DFT results

Compound & Symmetry & Theory & Remark & Formation energy [eV/atom] \\
\hline
Fe6Al2B & P-62m & r2SCAN meta-GGA & - & -0.2 \\
Al3CoGaRuSc3 & P-6, hexagonal & optPBE-vdW & - & -0.6 \\
Au3Bi2Sn2 & C2/m, monoclinic & DFT-LDA & doubtful: it includes the strain energy of another functional's geometry & -0.1 \\
CsVN2 & Fd-3m & DFT (PBEsol) & doubtful & -0.9 \\
Ag3Pd2Sn & C2, monoclinic & HSE06 hybrid DFT & - & -0.2 \\
Ba3HfO9Ti2 & Amm2, orthorhombic & WC & doubtful: it includes the strain energy of another functional's geometry & -3.3 \\
Fe2MoPt3 & P4/mmm, tetragonal & PET-OMat-S (machine-learned potential) & - & -0.3 \\
Nb5Al & Cmmm & PET-MAD-S 1.6 (machine-learned potential) & - & -0.1 \\
AgAuCuIn & P3m1, trigonal & SOGGA & doubtful: it includes the strain energy of another functional's geometry & 0.1 \\
Ag2Ca3Zn7 & R-3m, rhombohedral & r2SCAN+D3(BJ) & - & -0.3 \\
CuGe2Hf & P4/nmm, tetragonal & DFT (PBEsol) & - & -0.5 \\
ordered CdS0.2Te0.8 & I-4m2, tetragonal & r2SCAN+SOC & doubtful: it includes the strain energy of another functional's geometry & -0.6 \\